{"compound": "AlBr adsorbed on Al-terminated Al3Ti(110)", "method": "r2SCAN+rVV10//rev-vdW-DF2", "remark": "the same calculation in rev-vdW-DF2 missed its lab check on binding energies", "free energy of adsorption with harmonic vibrational contributions at 200 °C and 10 Pa [eV]": -1.36, "free energy of adsorption with harmonic vibrational contributions at 300 °C and 10 Pa [eV]": -1.12, "free energy of adsorption with harmonic vibrational contributions at 400 °C and 10 Pa [eV]": -0.88}
{"compound": "InGaZnO₄ (amorphous)", "system": "In atom (bonded to 6 O at 2.13 to 2.21 Å), defect-free, melt-quenched sample 6", "method": "r2SCAN", "remark": "such values missed their lab check, which had only other elements; a learned potential made the glass", "¹¹⁵In quadrupole coupling C_Q (eQV_zz/h) [MHz]": 89, "quadrupolar asymmetry": 0.66}
{"compound": "a-SiO₂ with OH coverage of 4.1 nm⁻²", "system": "O atom (in C2H7OSi; bonded to H and Si; accepting an H bond from O) of the adsorbed product of the step O-SiMe2(NMe2)* + H2O → O-SiMe2(OH)* + HNMe2 (earlier: SiMe2(NMe2)2 binds at O-H and loses NMe2 as HNMe2), adsorbed at a surface density of 0.69 × 10¹⁴ per cm²", "method": "r2SCAN ΔSCF on r2SCAN+rVV10 geometries", "remark": "not checked against measurements; one small patch, and a learned potential made the glass; the surface is metastable, as it has a lower form; the product may have lower forms", "O 1s chemical shift referenced to the oxygen atom bonded to 2 H in the free H₂O molecule [eV]": -1.28, "initial-state term of ΔEB(O 1s) relative to O attached to 2 H in H₂O gas [eV]": 0.89, "electronic relaxation part of the oxygen 1s XPS shift, referenced to O attached to 2 H in H₂O vapour [eV]": -2.17}
{"compound": "CuAu-I Ga₀.₅Al₀.₅As", "system": "B atom occupying an As lattice site, chemically ordered alloy", "method": "HSE06", "remark": "a further charge may be stable", "maximum stable charge state, q_max [e]": 0.00, "lowest stable charge state [e]": -2}
{"compound": "gas-phase reaction AlH2(acac) → AlH(CH3C(O)CHC(CH2)O) + H2", "system": "acac: acetylacetonate", "method": "ωB97M-V//PBE0-D3(BJ)", "remark": "this method missed its lab check on main-group barriers", "enthalpy of activation at 298 K for a single step [kJ/mol]": 196.6}
{"compound": "amorphous In-Ga-Zn oxide (In:Ga:Zn = 3:1:2)", "system": "O atom (bonded to 3 In and 1 Zn at 2.14 to 2.21 Å), defect-free, quenched sample 1", "method": "r2SCAN", "remark": "such values missed their lab check; a learned potential made the glass", "¹⁷O quadrupolar coupling constant C_Q [MHz]": 3.50, "quadrupolar asymmetry": 0.52}
{"compound": "the reaction Ti(CH3)Cl2* → Ti(CH3)Cl* + Cl* on Si-terminated C54-TiSi2(111)", "method": "rev-vdW-DF2", "remark": "this method puts whole depositions too far uphill; a pose that displaces a surface atom is lower", "reaction energy E_rxn, non-interacting separate adsorbates [eV]": 0.08}
{"compound": "product complex of the gas-phase protolysis Rh(cod)Cp + CH3OH → Rh(CH3O)(cod) + CpH", "system": "singlet; cod: 1,5-cyclooctadiene", "method": "ωB97X-D3(BJ)", "Rh-C bond length (bond that breaks during the reaction) [Å]": 2.37, "bond order (Mayer) of the Rh–C bond broken on going from reactants to products": 0.69, "H-O bond length (bond that breaks during the reaction) [Å]": 4.54, "bond order (Mayer) of the H–O bond broken on going from reactants to products": 0.00, "d(Rh–O) for the bond formed by the reaction [Å]": 1.97, "Mayer bond order (MBO) of the Rh–O bond created during the reaction": 0.59}
{"compound": "amorphous HfO2 between Ti3AlC(001) electrodes", "system": "Ti atom (bonded to 2 C at 2.04 to 2.08 Å and 4 Al at 2.79 to 3.10 Å; 4.1 Å into the electrode from the electrode's outer plane) in a stack", "method": "PBEsol ΔSCF on r2SCAN geometries", "remark": "atoms' shifts narrowly missed their lab check; one small model of the interface; the stack's own moments are left out", "EB(Ti 2p3/2) relative to EF, calibrated to one measured peak [eV]": 454.65, "Ti 2p BE shift vs. the electrode-interior average [eV]": 0.03, "initial-state (IS) term of the Ti 2p core-level shift (CLS) with the mean line inside the electrode set to zero [eV]": 0.03, "total minus initial-state Ti 2p core-level shift, both referenced to the mean line inside the electrode [eV]": 0.00}
{"compound": "Mg₂Ni₃P", "space_group": "R3̄m, rhombohedral", "system": "(0001) single crystal, transport along [112̄0], fully diffuse surface scattering (p = 0)", "method": "r2SCAN + a Boltzmann size-effect model", "remark": "not checked against measurements; its bulk resistivity comes from a calculation that missed its lab check", "line resistivity at 295 K (5 nm CD, aspect ratio 1) [uOhm cm]": 62.4, "line resistivity at 295 K (10 nm CD, aspect ratio 1) [uOhm cm]": 43.5, "line resistivity at 295 K (20 nm CD, aspect ratio 1) [uOhm cm]": 34.0}
{"compound": "gas-phase dissociation SnMe2(vinyl) → SnMe(vinyl) + CH3", "method": "PBE0-D3(BJ)//ωB97X-D3(BJ)", "remark": "not checked against measurements", "bond cleavage energy at 0 K [eV]": 1.62}
{"compound": "IrH adsorbed on Si-terminated IrSi(011) (axes b < a < c)", "method": "rev-vdW-DF2", "net Bader charge of the adsorbate [e]": -0.89, "work function change upon adsorption at one adsorbate per 1.57 nm² [eV]": 0.07, "top harmonic vibrational frequency of the adsorbed species [cm^-1]": 2032}
{"compound": "otherwise H-covered Si(110)", "system": "band of the symmetric B-H stretch of BH2 bonded to Si (one mode per cell) at the reacting site after the step BH3(g) → BH2* + H* (at two bonded surface atoms (bare Si and bare Si)), 1.3 nm² cell", "method": "r2SCAN+rVV10", "remark": "the product may have lower forms", "average length of the stretching bonds [Å]": 1.194, "Cartesian interatomic force constant along the bond [eV/Å²]": 22.1}
{"compound": "α-PbO2-type TiO2 with 2 La for Ti and 2 F for O in 8 formula units", "system": "lowest arrangement found, stress-free", "method": "PBEsol", "remark": "the same calculation in r2SCAN+rVV10 missed its lab check; the rutile cell is partly reconstructed; the α-PbO2-type cell is partly reconstructed; these methods wrongly put other TiO2 phases below rutile; the α-PbO2-type cell's phonons weren't tested", "ΔE_tot w.r.t. the rutile-type phase [meV per formula unit]": -170.4}
{"compound": "aqueous conversion of [In(C8H5O4)(OH)(H2O)4]⁺ (octahedral, singlet, ligand bound by 1 carboxyl O, protonated at carboxyl O) to [In(C8H5O4)(OH)(H2O)5]⁺ (capped trigonal prismatic, singlet, ligand bound by 1 carboxyl O, protonated at carboxyl O)", "system": "balanced by liquid water; ligand, in any protonation state: phthalate", "method": "ωB97M-V/SMD//B3LYP-D4 with 12 explicit outer waters and a learned potential's vibrations", "remark": "not checked against measurements; unsure by about 10 kJ/mol", "standard ΔG at 25 °C [kJ/mol]": 35.0}
{"compound": "the gas-phase ion-pair formation e⁻ + Sn(CH2Ph)Cl3 → Sn(CH2Ph)Cl2⁺ + Cl⁻ + e⁻", "method": "r2SCAN-D4//ωB97X-D3(BJ)", "remark": "not checked against measurements", "thermodynamic energy threshold E_thr at 0 K [eV]": 7.47}
{"compound": "TiO₂ (anatase) (101) surface, clean before treatment, with O loss of 3.4 atoms/nm² compensated by 2 Cl per lost O", "system": "1.16 nm^2 surface supercell", "method": "HSE06//r2SCAN+rVV10", "highest occupied energy level of the slab with respect to vacuum [eV]": -8.99, "slab EC relative to the vacuum level [eV]": -5.85}
{"compound": "the reaction CH2CHCHCH* + O* → CH2CHCHC* + OH* on Ru(10-11)", "method": "r2SCAN+rVV10//rev-vdW-DF2", "remark": "not checked against measurements", "reaction energy E_rxn, non-interacting separate adsorbates [eV]": -0.15}
{"compound": "SiH₂CH₂CHCH₂ adsorbed on Si-terminated PtSi(011) (axes b < a < c)", "method": "RPBE//rev-vdW-DF2", "remark": "the same calculation in rev-vdW-DF2 missed its lab check", "formation energy relative to CH₄(g), SiH₄(g) and H₂(g) [eV]": 2.38}
{"compound": "Al₂O₃", "space_group": "R3̄c, rhombohedral", "system": "corundum structure, (0001)[1̄100] shear, all other stress components relaxed", "method": "r2SCAN", "remark": "not checked against measurements; approximate; only a few wavevectors were tested", "true stress at the onset of the first instability (soft phonon mode) [GPa]": 22.8, "shear strain (engineering) at the first loss of stability [%]": 19.5}
{"compound": "the reaction CCCC* → 2 C2* on Al/Sc-terminated Al3Sc(111)", "method": "harmonic transition-state theory on rev-vdW-DF2", "remark": "this method missed its lab check on barriers; the surface itself rearranges", "log10 kb (s⁻¹ per site, unit coverages) at 300 °C": 0.2}
{"compound": "reaction H₂O* + Cl* → HCl* + OH* on the Rh(211) surface", "method": "harmonic transition-state theory on r2SCAN+rVV10//rev-vdW-DF2", "remark": "the same calculation in rev-vdW-DF2 missed its lab check on barriers; freeing the products takes more than this barrier; the slab's lower magnetic state isn't used; a reactant or product has no intact minimum", "common logarithm of the rate constant of the forward reaction in s⁻¹ per site, at 200 °C and unit coverages": -0.8, "common logarithm of the rate constant of the forward reaction in s⁻¹ per site, at 300 °C and unit coverages": 1.3, "common logarithm of the rate constant of the forward reaction in s⁻¹ per site, at 400 °C and unit coverages": 2.9}
{"compound": "RuAl", "space_group": "Pm3̄m, cubic", "system": "Ge atom occupying an Al lattice site, chemical potentials bounded by the elemental phases or spontaneous vacancy formation, competing compounds not considered", "method": "RPBE on r2SCAN geometries", "remark": "not checked against measurements", "dissolution energy of Ge from bulk Ge (Ru-rich) [eV]": -0.76, "dissolution energy of Ge from bulk Ge (Al-rich) [eV]": 0.51}
{"compound": "imidazole adsorbed on β-Si3N4(0001) with 6.0 NH2 and 6.0 NH per nm²", "system": "intact molecule, surface coverage 0.67 nm^-2", "method": "r2SCAN+rVV10", "remark": "not checked against measurements", "ΔE_ads (negative means binding) [eV]": -0.59}